Computed values

Re2MoO9 in Cmmm | PBEsol | calculated energy band gap: 0.00 eV
Bi1 Na1 S1 Se1 in No. 160 | PET-OMAD-S+D3(BJ) (machine-learned potential) | B_0: 41 GPa